r2SCAN predicts that tetragonal BeAl2Se4 (I-4, tetragonal) has a shortest Be–Se distance of 2.27 angstrom and a shortest Al–Se distance of 2.40 angstrom. r2SCAN+rVV10 gives monoclinic Na7Al2Sb5 (P21/m, monoclinic) a shortest Al–Sb distance of 2.71 angstrom and a shortest Na–Sb distance of 3.08 angstrom. r2SCAN predicts that tetragonal Ca2MgNi4As3 (P-4m2, tetragonal) has a shortest Ni–As distance of 2.30 angstrom, a shortest Mg–Ni distance of 2.47 angstrom and a shortest Ca–As distance of 3.05 angstrom. r2SCAN+U gives monoclinic Co3(PO4)2·H2O (P21/c, monoclinic) a shortest H–O distance of 0.98 angstrom, a shortest P–O distance of 1.51 angstrom and a shortest Co–O distance of 1.92 angstrom. r2SCAN+rVV10 predicts that monoclinic TlSO2Cl (P21, monoclinic) has a shortest S–O distance of 1.46 angstrom, a shortest S–Cl distance of 2.57 angstrom and a shortest Tl–O distance of 2.98 angstrom. r2SCAN predicts that hexagonal Zr6MoTe2 (P-62m, hexagonal) has a shortest Zr–Mo distance of 2.70 angstrom and a shortest Zr–Te distance of 3.01 angstrom. r2SCAN gives tetragonal CaGe2As2 (P42mc, tetragonal) a shortest Ge–As distance of 2.41 angstrom and a shortest Ca–As distance of 3.15 angstrom. r2SCAN predicts that tetragonal Mn2NiGaC (P4/mmm, tetragonal) has a shortest Ni–C distance of 1.89 angstrom, a shortest Mn–C distance of 1.96 angstrom and a shortest Mn–Ga distance of 2.72 angstrom.